Within DFT-HSE06, silicon-site vanadium next to a native carbon interstitial in 4H-silicon carbide (4H polytype, charge 0, spin 1/2, on the quasi-cubic site of Si, about Cs symmetry, nucleus: Si with 4 C at 1.85 to 1.89 Å, 3.33 Å from the atom with the most spin, mean of 2 alike) (remark: the isotropic part lacks core polarization) is found to have a weakest principal silicon-29 hyperfine coupling of -54.9 MHz, a middle principal silicon-29 HFC value by magnitude of -55.1 MHz and a largest-magnitude principal component of A(²⁹Si) of -76.6 MHz.